Calculated properties

* ZnIn6Sn (C2/m): r2SCAN states at the Fermi level per eV per atom of its element (Zn 3d) 0.008, states at the Fermi level per eV per atom of its element (In 5s) 0.12, states at the Fermi level per eV per atom of its element (In 5p) 0.31, states at the Fermi level per eV per atom of its element (Sn 5s) 0.083, states at the Fermi level per eV per atom of its element (Sn 5p) 0.56